First-principles data

* single Cl adatom on a freestanding 1T-HfS2 monolayer: rev-vdW-DF2 (remark: such values missed their lab check) ε(+1/-1) − E_v 0.37 eV, E_c − ε(+1/-1) 0.85 eV, charge-state transition energy E(+1/-1) on the absolute vacuum scale -6.15 eV
* Pt_6 cluster on the bare (0001) surface of θ-TaN with Ta as the outermost layer, most stable configuration found, no reaction with the surface: DFT-PBEsol (remark: the same calculation in r2SCAN+rVV10 missed its lab check; a larger cell may hold a lower, longer shape; the program warned about an electronic state) E_b/n relative to isolated gas-phase atoms (positive = bound) 7.67 eV
* zircon-type HfSiO4, niobium substituting for hafnium (Nb_{Hf}): DD-RSH-CAM (remark: less sure for a partly filled d or f shell; this method missed its lab check) ε(+1/0) − E_v 4.56 eV, E_c − ε(+1/0) 4.31 eV, ε(0/-1) − E_v 6.34 eV, E_c − ε(0/-1) 2.52 eV
* MgO with the sodium chloride structure, (111) film clamped to the lattice of NbN, space group R-3m, pseudocubic axes a ≤ b ≤ c: r²SCAN+rVV10 (remark: this method missed its lab check; r2SCAN+rVV10 missed a lab check of how strain shifts anatase's soft mode) soft-mode frequency along the a axis 328 1/cm, soft TO mode frequency for E ∥ b 328 1/cm, polar soft-mode frequency ω_SM along c 328 1/cm, Δε_soft/ε_ion along a 0.68, soft-mode fraction of the ionic dielectric tensor component ε_ion,bb 0.68, soft-mode fraction of the ionic dielectric constant along c 0.68